Calculated properties

Ni<sub>6</sub>PdFe (P-6m2) / PBEsol+DMFT / maximum long-time d-shell magnetic moment in the paramagnetic phase: 2.686 Bohr magnetons / maximum short-time (τ = 0) d-shell moment: 2.868 Bohr magnetons
Ni<sub>2</sub>Co (Cmcm) / PBEsol+DMFT / maximum long-time d-shell magnetic moment in the paramagnetic phase: 1.142 Bohr magnetons / maximum short-time (τ = 0) d-shell moment: 1.708 Bohr magnetons / quasiparticle mass renormalization: 2.538
NbMoAs<sub>3</sub> (C2/m), (100) biaxial strain, ε = -2.4% / PBEsol+DMFT / maximum long-time d-shell magnetic moment in the paramagnetic phase: 0.132 Bohr magnetons / maximum short-time (τ = 0) d-shell moment: 1.760 Bohr magnetons / quasiparticle mass renormalization: 1.102
Pt<sub>3</sub>WTi<sub>2</sub> (P3m1), at 12 GPa / PBEsol+DMFT / maximum long-time d-shell magnetic moment in the paramagnetic phase: 0.239 Bohr magnetons / maximum short-time (τ = 0) d-shell moment: 1.645 Bohr magnetons / quasiparticle mass renormalization: 1.145